Computed values

Crystal & Symmetry & System & Method & Remark & Result \\
\hline
Zn3Se2S & Cc & electrons & HSE06+SOC & - & peak thermoelectric power factor per relaxation time at room temperature 1.6 ×10¹⁰ W/(m K² s); peak thermoelectric power factor per relaxation time at 600 K 4.4 ×10¹⁰ W/(m K² s); peak thermoelectric power factor per relaxation time at 900 K 7.8 ×10¹⁰ W/(m K² s) \\
Sr$_3$SiP$_4$ & Pnma & - & r2SCAN meta-GGA & - & high-frequency edge of the phonon DOS 520 cm^-1; highest zone-center longitudinal optical phonon frequency 520 cm^-1; average phonon frequency ⟨ω⟩ 202 cm^-1; θ$_D$ (from mean phonon frequency) 387 K; largest phonon DOS gap 54 cm^-1; vibrational zero-point energy 37.5 meV atom⁻¹ \\
monoclinic MnLi$_2$O$_3$ & - & at 300 K & r²SCAN+U & - & cutoff frequency for 50% of the phonon heat transport 124 cm^-1; cutoff frequency for 90% of the phonon heat transport 305 cm^-1 \\
CrBa$_3$O$_6$ & Cmc2$_1$ & - & r2SCAN meta-GGA & - & main Raman peak position 873 cm^-1; percent area of the most intense Raman band 36; absolute Raman efficiency of the dominant peak 8500 ×10⁻⁹ per cm per sr; summed Raman efficiency ΣS_i (all peaks) 24000 ×10⁻⁹ per cm per sr; average ion-clamped dielectric constant 3.99 \\
SnIn$_2$MgAs$_4$ & I$\bar{4}$2m & - & HSE06+SOC & - & intrinsic carrier conc. (T = 600 K) 2.1e+15 cm⁻³; intrinsic carrier conc. (T = 900 K) 6.9e+16 cm⁻³ \\
YInB$_2$O$_6$ & R$\bar{3}$ & - & r2SCAN meta-GGA & without LO-TO splitting & highest Γ-point phonon frequency 1238 cm^-1 \\
ordered Ba$_{0.5}$Sr$_{0.5}$CuSF & P4mm & conduction-band electrons & HSE06+SOC & - & thermopower S with 1e+18 carriers/cm³ at 900 K -617 μV K⁻¹; thermopower S with 1e+19 carriers/cm³ at 900 K -419 μV K⁻¹; thermopower S with 1e+20 carriers/cm³ at 900 K -224 μV K⁻¹; thermopower S with 1e+21 carriers/cm³ at 900 K -66 μV K⁻¹ \\
SnAl$_2$O$_4$F$_2$ & Pnma & - & r2SCAN meta-GGA & - & vibrational contribution to the free energy at 50 K 78 meV atom⁻¹; vibrational contribution to the free energy at 100 K 77 meV atom⁻¹; vibrational contribution to the free energy at 200 K 70 meV atom⁻¹; vibrational contribution to the free energy at 298 K 58 meV atom⁻¹; vibrational contribution to the free energy at 600 K -16 meV atom⁻¹; vibrational contribution to the free energy at 1000 K -167 meV atom⁻¹ \\